Simulation summary

low-density amorphous InGaZnO<sub>4</sub> (5.24 g/cm³), 13 O atoms (those within 4 Å of the defect) at interstitial H (charge -1; as H on metal; nearest metals Ga at 1.6 Å, In at 2.7 Å, Ga at 2.7 Å, Ga at 2.9 Å and Zn at 2.9 Å)
functional: r²SCAN
remark: not checked against measurements; a learned potential made the glass; usually not the lowest form at this charge; without the cell's charged background, about 0.2 eV higher per unit of positive charge
initial-state contribution to the mean oxygen 1s binding-energy shift from the same atoms in the absence of the defect: -0.19 eV